According to rev-vdW-DF2, Ti(N(CH3)2)2Cl adsorbed on Si/Ti-terminated C54-TiSi2(131) (axes a < b < c) has a closest Ti(ads)–Si(surf) contact of 2.61 Å, a nearest-neighbour distance from adsorbate Ti to surface Ti of 3.04 Å, a closest N(ads)–Ti(surf) contact of 2.10 Å, a r_max(Ti–N), adsorbate-internal bonds of 2.12 Å, a r_max(C–N), adsorbate-internal bonds of 1.49 Å and a d(Ti–Cl) in the adsorbate of 2.27 Å.